Calculated properties

## ScAuGa2 (space group P4/mmm)
r²SCAN results
principal EFG component V_zz at the Sc site: 0.38 ×10²¹ V/m²
(V_xx − V_yy)/V_zz at the Sc site: 0.00
absolute value of the nuclear quadrupole coupling constant of scandium: 2.02 MHz
highest ν_NQR(Sc): 0.434 MHz
principal EFG component V_zz at the Ga site: 6.52 ×10²¹ V/m²
(V_xx − V_yy)/V_zz at the Ga site: 0.26